Simulation summary

[HSE12s] YAgIn5 (P4/mmm), point defect Cd_In (12-fold site), 1/20 substitution: DOS within ~0.4 eV of E_F = 0.364 states/eV per atom
[PBEsol] BaSbAsP (C2): DOS within ~0.4 eV of E_F = 0.166 states/eV per atom, mixing enthalpy with respect to C2/m BaSbAs2 and C2/m BaSbP2 = 9.822 meV atom⁻¹